Computed values

GaAs:Mn (F-43m, N_Mn = 6.9×10²⁰ cm⁻³, 3.12% of Ga sites), neutral impurities periodically arranged on sites of -43m symmetry, undoped crystal's r2SCAN cell dimensions, no spin-orbit interaction by TASK on r2SCAN geometries (remark: not checked against measurements; one dopant per cell can't show mixed charge states) => number of free holes per dopant 1